First-principles data

## monoclinic MgAgGaSe₃ in Cm, no. 8
PET-MAD-S 1.6+D3(BJ) (machine-learned potential) results
compression modulus: 53 GPa